Computed values

Crystal; Space group; System; Method; Result
Li5NdB16O28; P1; -; a learned potential, quasi-harmonic to first order, on a structure that the potential relaxed and DFT didn't; "mean linear thermal expansivity at 300 K calculated with a machine-learned force field (MLFF) 5.7 ppm/K; mean linear thermal expansion coefficient from 300 to 1000 K predicted by a machine-learning potential 7.5 ppm/K; Grüneisen parameter γ at 300 K (MLIP) 0.39; α_V K_T (300 K, ML potential) 0.90 MPa/K"
Tl2ZnGeTe4; #121; -; r2SCAN meta-GGA; electronic contribution to the dielectric constant from r2SCAN 12.61
CaV2O6; #12; -; r2SCAN, of the electrons alone; "birefringence 0.241; RI 1.982"
Nd2VO4(PO4); Pc; temperature: 300; r2SCAN meta-GGA; phonon thermal conductivity along the c axis at 300 K from r2SCAN Boltzmann transport calculations 2.64 W/(m K)